DFT results

tetragonal Ti5S4 (space group I4/m)
functional: r²SCAN
formation energy: -1.4 eV/atom

monoclinic Sr16PdSn7O32 (space group P2/m)
functional: r2SCANh
formation energy: -2.6 eV/atom

orthorhombic HfZn16 (space group Cmcm)
functional: r²SCAN
formation energy: -0.1 eV/atom

Ba4PbAcIn2O10 (space group P4/mmm)
functional: PBEsol
formation energy: -2.2 eV/atom